1. CeP (space group Fm-3m, #225): DFT (PBEsol) (remark: without LO-TO splitting) highest Γ-point phonon frequency 270 1/cm
2. Hf3Nb3C4 (space group P3m1, #156), pressurized to 5 GPa: DFT (r2SCAN) cell parameter a 3.202 Å, unit-cell parameter c 15.62 Å, mass density 10.32 g/cc, mean distance to the closest neighbouring atom 2.190 Å, shortest C nearest-neighbour distance 2.136 Å, largest C–ligand distance in the first coordination shell 2.319 Å